Computed values

Task: estimate the DFT (PBEsol) result for the (100) facet of ordered CdSe0.6Te0.4 (I-4m2, no. 119) (4.4 Å film).
Answer: E_surf 0.3 J/m2

Q: What does PET-OMAD-S (machine-learned potential) give for Pd2AuSi4 (R-3m) (remark: without LO-TO splitting)?
A: The highest phonon wavenumber at q = 0 (without LO–TO splitting) is 334 cm⁻¹.

Task: estimate the DFT (PBEsol) result for the (001) facet of Ag8Cr (I4/mmm, no. 139) (4.1 Å film).
Answer: net magnetization 0.5 μ_B/atom

Task: estimate the DFT (PBEsol) result for VFeIrRh (I-4m2) (remark: doubtful).
Answer: unit-cell parameter a 3.792 Å and cell parameter along the c axis 7.157 Å